DD-PBE0 on HSE06 geometries predicts that a native Zr interstitial in monoclinic zirconia (charge +3, spin 1/2, about C1 symmetry, nucleus: Zr with 7 O at 2.01 to 2.26 Å, 2.96 Å from the atom with the most spin) (remark: not checked against measurements) has a ⁹¹Zr nuclear quadrupole coupling constant (NQCC) of -32.6 MHz.
r²SCAN+rVV10 gives one Xe atom in H-free a-SiO_xC_y with 9 at.% C (cell composition Si42C10O64) (at one cell's bottleneck, in a ring of 10 Si, 1 C and 9 O atoms, centred 2 Å from the nearest atom of the undisturbed glass, closest contact Xe to O 2.75 Å) (remark: not checked against measurements; the glass is a bond-switching model) a permeation barrier (highest point on the lowest-barrier path through the glass, relative to the free gas) of 2.05 eV, an overall diffusion barrier along the optimal minimum-energy path (MEP) through the glass, referenced to the lowest-energy site of 2.47 eV and a ΔE_ZPE for the barrier to permeation of 0.01 eV.
hybrid DFT (HSE06) predicts that the H–Mg complex (H_i–Mg_Si) in alpha-quartz silica (P3_221) (net spin 1 μB at charge +2 and 0 μB at charge +1) (remark: it has rearranged away from the named sites; the same atoms are lower as another defect) has a (2+/1+) defect level above the top of the valence band of 0.43 eV and a (2+/1+) defect level below the bottom of the conduction band of 7.39 eV.
PBE0-D3(BJ)/SMD//B3LYP-D4 predicts that the aqueous cleavage of the Si-O bond of Si(OH)3-OB(OH)3⁻ (a cluster model of borosilicate glass) by water (3 further explicit waters, in pure water, associative path) (remark: this method missed its lab check) has a ΔG of the reactant complex vs. separated reactants (25 °C) of -7.8 kJ mol⁻¹, a Gibbs free energy of the first intermediate (adduct) relative to the separated reactants at 25 °C of 69.3 kJ mol⁻¹, a free energy at 25 °C of the second activated complex (2 hydrogen transfers) relative to the sum of the individual reactant free energies of 94.4 kJ mol⁻¹, a free energy of intermediate 2 (an adduct) with respect to the isolated reactants at 25 °C of 48.9 kJ mol⁻¹, a free energy of the third transition state (Si-O bond breaking) with respect to the isolated reactants at 25 °C of 52.1 kJ mol⁻¹ and a ΔG of the product complex vs. separated reactants (25 °C) of -1.4 kJ mol⁻¹.
PBEsol at r²SCAN's lattice gives the N–Ge complex (N_O–Ge_Al) in α-alumina (R-3c) (charge 0, C1 symmetry) a N–Ge bond length at the defect of 1.786 Å.
ωB97M-V/SMD//B3LYP-D4 gives the aqueous cleavage of the Ga-O bond of Ga(OH)2(H2O)-OSn(OH)3 (a cluster model of an oxide of In, Ga, Zn or Sn, such as IGZO or ITO) by H2O2 (keeping its O-O bond) (3 further explicit waters, etchant at 1 mol/L, a path on which the metal first binds the new group) (remark: this method missed its lab check; includes the metal's uptake of water; the metal may hold too few waters; forms with a further bridge, which can be much lower, were left out) an electronic energy change on forming the reactant complex from the isolated reactants of -123.8 kJ mol⁻¹, an electronic energy of TS1 (Ga–O bond formation and H transfer) relative to the separated reactants of -95.8 kJ mol⁻¹, an INT electronic energy vs. separated reactants (non-water ligand added to metal, target bond unbroken) of -136.7 kJ mol⁻¹, an electronic energy of the second saddle point (Ga-O breaking) relative to the separated-reactant asymptote of -77.9 kJ mol⁻¹ and an electronic energy change from the isolated reactants to the product complex of -96.4 kJ mol⁻¹.
r²SCAN + T-matrix and Boltzmann transport gives a Ru dopant on a Si site in 4H-silicon carbide (4H polytype, hexagonal (h) Si site, neutral, 1e20 defects/cm³, averaged over directions) (remark: this method missed its lab check) a relative decrease in lattice thermal conductivity κL at 300 K of 59 % and an additional thermal resistivity at 300 K of 3.4 m K/kW.
ωB97X-D3(BJ) gives gaseous SiHClI2⁻ (doublet, anion of: chlorodiiodosilane) an I–Si–I valence angle of 152 deg.
ωB97M-V//ωB97X-D3(BJ) predicts that the gas-phase addition reaction of WO2Cl2 with HCHO giving W(HCOO)(OH)Cl2 has a κ_Eck at 100 °C for the highest TS along the path on the singlet PES of 26, a κ_Eck at 200 °C for the highest TS along the path on the singlet PES of 4.6, a κ_Eck at 300 °C for the highest TS along the path on the singlet PES of 2.6 and a κ_Eck at 400 °C for the highest TS along the path on the singlet PES of 1.9.
rev-vdW-DF2 predicts that MoO(CH3)Cl3 on Mo(321) (remark: this method missed its lab check; some starts fell apart, so it may be short-lived) has an E_f [Mo(s)/CH4(g)/HCl(g)/H2O(g)/H2(g) references] of -6.15 eV.
r²SCAN-D4//ωB97X-D3(BJ) gives the gas-phase dissociation SiCl2(NEtMe) → SiCl2 + NEtMe (remark: not checked against measurements) a dissociation energy at 0 K of 2.31 eV.
PBEsol on HSE06 geometries gives a substitutional Ir atom in silicon (charge 0, spin 1/2, about C3v symmetry, nucleus: Si with 4 Si at 2.36 Å, 7.79 Å from the atom with the most spin, mean of 3 alike) (remark: rough, as it's sensitive to the k-mesh; the isotropic part lacks core polarization) a Fermi-contact hyperfine coupling a for silicon-29 of -0.72 MHz and an anisotropic part b of the silicon-29 hyperfine interaction (where A∥ = a + 2b) of -1.04 MHz.
rev-vdW-DF2 gives AlHCl(ads) → AlCl(ads) + H(ads) on Al-terminated RuAl(100) (remark: this method missed its lab check) an activation energy (Ea) relative to the adsorbed reactant state of 0.87 eV.
DFT (r2SCAN) predicts that an In atom (bonded to 5 O; 3.92 Å from the defect) at an O vacancy holding two H (charge +2; as one H on metal and a hydroxyl; the missing O was bonded to 2 In and 1 Ga; nearest metals Ga at 1.7 Å, In at 2.0 Å, In at 2.4 Å, Ga at 3.3 Å and Zn at 3.8 Å) in a-InGaZnO4 (low density, 4.75 g/cc) (remark: such values missed their lab check, which had only other elements; a learned potential made the glass) has a ¹¹⁵In nuclear quadrupole coupling constant (C_Q) of 309 MHz and a quadrupolar asymmetry of 0.46.
DFT (r2SCAN) gives an In atom (bonded to 4 O and 1 H; to 6 O without the defect; 1.74 Å from the defect) at interstitial H (charge -1; as H on metal; nearest metals Zn at 1.7 Å, In at 1.7 Å, Zn at 2.5 Å, In at 3.1 Å and In at 3.3 Å) in amorphous oxide with a metal composition of In:Ga:Zn = 5:1:3 (remark: such values missed their lab check, which had only other elements; a learned potential made the glass; usually not the lowest form at this charge; the sign means little, as η is near 1) a ¹¹⁵In nuclear quadrupole coupling constant (C_Q) of 306 MHz and a quadrupolar asymmetry of 0.94.
transition-state theory on ωB97M(2)//PBE0-D3(BJ) predicts that the gas-phase reaction Ga(OMe)3 + H2S → Ga(OMe)2(SH) + MeOH (remark: not checked against measurements; the reactants first form a complex; the barrier from the reactants' complex may be much higher) has a log10 of the effective first-order rate constant in s⁻¹ for 100 Pa of coreactant at 200 °C of 3.7, a log10 of the effective first-order rate constant in s⁻¹ for 100 Pa of coreactant at 300 °C of 3.4 and a log10 of the effective first-order rate constant in s⁻¹ for 100 Pa of coreactant at 400 °C of 3.3.